First-principles data

Formula	System	Functional	Remark	Result
α-cristobalite SiO2(101) surface with 4.9 single silanols/nm²	etch step (*O)2SiF2 + PF5(g) → (*O)SiF3 + *OPF4 (PF5 breaking the Si-O back bond; once the site has reacted with 1 HF), simulation cell of 1.63 nm²	r²SCAN+rVV10	-	out-of-plane dipole change per cell with the reaction products still adsorbed (relative to the surface before reaction, positive outwards) -0.08 e Å
Si0.5Ge0.5(100)-(2×1):H (one H per dimer atom)	etch step F2(g) → F (on the site's neighbour Ge) + F (on the site's neighbour Ge), with the surface's Ge-Ge parted (the first reaction of F2 near the Si-Ge back bond of (*Ge)(*GeH)(*Si)SiH), at a site with one Si that starts bonded to H at 1.49, Si at 2.36, Ge at 2.40 and Ge at 2.45 Å, 1.22 nm² cell	r²SCAN+rVV10	one random arrangement of the alloy	out-of-plane dipole change per cell with the reaction products still adsorbed (relative to the surface before reaction, positive outwards) -0.38 e Å
F/Si(100)-(2×1) with F-Si-Si-F dimers	etch step (*Si)2(*SiF)Si• + XeF2(g) → (*Si)2(*SiF)SiF + XeF(g) (the dangling bond taking F from XeF2), simulation cell of 1.18 nm²	r²SCAN+rVV10	-	shift in the out-of-plane dipole per cell relative to the pre-step surface (positive toward vacuum, after reaction and loss of any volatile product) -0.12 e Å
a-Si3N4 surface at coverages of 4.3 nm⁻² for NH2 and 4.3 nm⁻² for NH	etch step (*N)3SiF + H2O(g) → (*N)2SiF(OH) + *NH (H2O breaking the Si-N back bond), Si site with initial bond lengths Si-F 1.61 Å and Si-N 1.74, 1.74, 1.75 Å, breaking the 1.74 Å bond, 1.16 nm² cell	r²SCAN+rVV10	its edge-sharing tetrahedra may be unusually reactive; one patch of a glass that a learned potential made; one site of one small amorphous model; the surface is metastable, as it has a lower form	out-of-plane dipole change per cell with the reaction products still adsorbed (relative to the surface before reaction, positive outwards) -0.18 e Å
H-covered Ge(111) with one adatom bound to each topmost Ge	etch step (*Ge)3GeH + HF(g) + HF(g) → (*Ge)3GeF + HF(g) + H2(g) (HF replacing H, with a second HF as the proton's relay), simulation cell of 1.25 nm²	r²SCAN+rVV10	-	dipole change Δμ per cell along the outward surface normal (TS minus starting surface) -0.36 e Å; Hirshfeld charge at the saddle point on the Ge atom taking part in the reaction 0.18 e; shift in the out-of-plane dipole per cell relative to the pre-step surface (positive toward vacuum, after reaction and loss of any volatile product) -0.22 e Å
H-terminated Si(001)-(2×1) under +1.5% biaxial strain	neutral Sn atom on Si's site, in-plane supercell area of 2.44 nm²	r²SCAN+rVV10	-	change in the cell's outward dipole (with Sn in the sixth atomic layer, from the slab with Sn in the ninth atomic layer) 0.00 e Å
(0001)-oriented 4H-SiC with its surface capped by H atoms	reaction NH2(g) + H* → NH3(g) (abstraction by a radical) at a surface Si atom, in-plane supercell area of 0.98 nm²	r²SCAN+rVV10	-	outward dipole change Δμ per cell (TS − initial surface) -0.08 e Å; shift in the cell's dipole toward the vacuum after the step and purge of any gaseous product, referenced to the pre-step surface -0.02 e Å
monolayer MoS2, with one top S in 16 missing	etch step NF3(g) → F (on 2 Mo) + NF2 (near the surface, with no covalent bond to it) (NF3 breaking its N-F bond), simulation cell of 1.40 nm²	r²SCAN+rVV10	the path was followed in a higher electronic state	out-of-plane dipole change per cell with the reaction products still adsorbed (relative to the surface before reaction, positive outwards) -0.01 e Å
clean MgO(100)	etch step CH3Cl(g) → CH3 (on 1 O) + Cl (on 1 Mg) (CH3Cl breaking its C-Cl bond), simulation cell of 1.41 nm²	r²SCAN+rVV10	-	out-of-plane dipole change per cell with the reaction products still adsorbed (relative to the surface before reaction, positive outwards) -0.77 e Å
bare GaN(10-10)	etch step NF3(g) → 3 F (each on 1 Ga) + N (on 1 N), which frees N2 (NF3 breaking its N-F bond), 0.99 nm² cell	r²SCAN+rVV10	-	out-of-plane dipole change per cell with the reaction products still adsorbed (relative to the surface before reaction, positive outwards) -0.93 e Å
fluorinated α-Al2O3(0001), with 15.3 bridging F per nm²	etch step *AlF3 + HF(g) → *AlF3-F + H (on 1 O) (HF splitting its H-F bond), 1.37 nm² cell	r²SCAN+rVV10	a surface atom is also pulled from its site; the reacting atom has left the lattice	out-of-plane dipole change per cell with the reaction products still adsorbed (relative to the surface before reaction, positive outwards) 0.10 e Å
H-covered diamond(111)	neutral Sn atom on C's site, in-plane supercell area of 0.88 nm²	r²SCAN+rVV10	includes a rearrangement of the surface	change in the cell's outward dipole (with Sn in the top atomic layer, from the slab with Sn in the eighth atomic layer) 0.06 e Å; change in the cell's outward dipole (with Sn in the second atomic layer, from the slab with Sn in the eighth atomic layer) 0.10 e Å; change in the cell's outward dipole (with Sn in the third atomic layer, from the slab with Sn in the eighth atomic layer) 0.01 e Å; change in the cell's outward dipole (with Sn in the fourth atomic layer, from the slab with Sn in the eighth atomic layer) -0.03 e Å